Calculated properties

Compound	Space group	Case	Theory	Result
thallium bismuth selenide	R-3m, rhombohedral	-1.2% biaxial strain parallel to (0001)	PET-OMAD-S (machine-learned potential)	E_strain 1.458 meV per atom; ⟨σ∥⟩ (tension positive) -0.650 GPa
Cd2 Pb2 Sn1 Te5	R3m, rhombohedral	-0.75% biaxial strain parallel to (0001)	PET-OMat-S (machine-learned potential)	E_strain 0.583 meV per atom; ⟨σ∥⟩ (tension positive) -0.393 GPa
Hf1 N3 V1 Zr1	P3m1, trigonal	-1.6% biaxial strain parallel to (0001)	PET-OMat-S (machine-learned potential)	E_strain 6.557 meV per atom; ⟨σ∥⟩ (tension positive) -5.927 GPa
Ge5Si11	Pm	+2% biaxial strain in the (010) plane	PET-OMAD-S (machine-learned potential)	E_strain 8.997 meV per atom; ⟨σ∥⟩ (tension positive) 3.376 GPa
RbAu	Pm-3m	-4.5% biaxial strain in the (001) plane, other dimensions held	DFT (PBEsol)	E_strain 16.84 meV per atom; ⟨σ∥⟩ (tension positive) -1.996 GPa
Al1 As6 Ga5	Cm, monoclinic	ε = +1.6% along [001], all other strain components zero	GFN1-xTB (tight binding)	E_strain 1.767 meV per atom; axial stress under uniaxial loading (tensile positive) 1.511 GPa
Ba2 Cu3 O8 Y1	P4/mmm, tetragonal	(100) plane strained biaxially by +1.5%, remaining dimensions unchanged	PET-OMat-S (machine-learned potential)	E_strain 4.442 meV per atom; ⟨σ∥⟩ (tension positive) 3.578 GPa
ordered RuGe0.75Si0.25	R3, rhombohedral	-0.5% biaxial strain parallel to (0001)	DFT (PBE)	E_strain 0.928 meV per atom; ⟨σ∥⟩ (tension positive) -1.928 GPa
YLuO3	P3m1	+2.4% uniaxial strain along [0001]	AM05	E_strain 2.999 meV per atom; axial stress under uniaxial loading (tensile positive) 3.260 GPa
Mo2SSe3	-	sheet, +3.2% uniaxial strain along a shortest lattice vector, other dimensions held	DFT (PBEsol)	E_strain 10.64 meV per atom; uniaxial membrane stress (negative in compression) 3.494 N/m
Al3 Cu1	R-3m, rhombohedral	+1% biaxial strain parallel to (11-20)	EAM (force field)	E_strain 1.899 meV per atom; ⟨σ∥⟩ (tension positive) 2.105 GPa
Ge2 Nb1 O8 Sc1	I-4, tetragonal	+2% strain applied along the [001] axis	MACE-MPA-0 (machine-learned potential)	E_strain 2.242 meV per atom; axial stress under uniaxial loading (tensile positive) 3.380 GPa
SiGe	P3m1	+3.6% uniaxial strain along [11-20]	Tersoff (force field)	E_strain 12.18 meV per atom; axial stress under uniaxial loading (tensile positive) 5.102 GPa
SnGe	P63mc	-1.2% biaxial strain in the (11-20) plane	DFT (LDA)	E_strain 2.956 meV per atom; ⟨σ∥⟩ (tension positive) -1.428 GPa
ordered Sn0.5Ge0.5O	P4/nmm, tetragonal	+2% strain applied along the [110] axis	rev-vdW-DF2	E_strain 3.535 meV per atom; axial stress under uniaxial loading (tensile positive) 3.696 GPa
HfS3	-	sheet, +1.6% biaxial strain in its plane	MACE-MPA-0+D3(BJ) (machine-learned potential)	E_strain 4.479 meV per atom; mean normal membrane stress (tension positive) 1.907 N/m
ordered MoSe0.5Te1.5	P3m1, trigonal	ε = +1.5% along [11-20], all other strain components zero	DFT (LDA)	E_strain 2.378 meV per atom; axial stress under uniaxial loading (tensile positive) 2.110 GPa
ordered W0.5Mo0.5S2	-	sheet, εxx = +1.5%, other strain components zero, x ∥ shortest lattice vector	MACE-MPA-0 (machine-learned potential)	E_strain 3.089 meV per atom; uniaxial membrane stress (negative in compression) 2.185 N/m
cubic calcium titanate	-	+2% biaxial strain parallel to (001)	DFT (PBE)	E_strain 10.04 meV per atom; ⟨σ∥⟩ (tension positive) 6.801 GPa
Ge1 N4 Si1 Zn2	Pc, monoclinic	+1.5% biaxial strain parallel to (010)	PET-MAD-S 1.6 (machine-learned potential)	E_strain 5.820 meV per atom; ⟨σ∥⟩ (tension positive) 5.737 GPa
ferroelectric lithium tantalate	-	+1.2% biaxial strain parallel to (11-20)	DFT (LDA)	E_strain 2.816 meV per atom; ⟨σ∥⟩ (tension positive) 3.614 GPa
C5 Nb2 V2 W1	R-3m, rhombohedral	(0001) plane strained biaxially by +2%, remaining dimensions unchanged	PET-OMAD-S (machine-learned potential)	E_strain 15.74 meV per atom; ⟨σ∥⟩ (tension positive) 12.17 GPa
Sn2Ge3Si3	Pm	+1.2% biaxial strain in the (001) plane	GFN1-xTB (tight binding)	E_strain 2.506 meV per atom; ⟨σ∥⟩ (tension positive) 1.287 GPa
K1 Na1 Nb1 O6 Sb1	F-43m, cubic	(110) plane strained biaxially by +3%, remaining dimensions unchanged	DFT (PBE)	E_strain 25.42 meV per atom; ⟨σ∥⟩ (tension positive) 10.21 GPa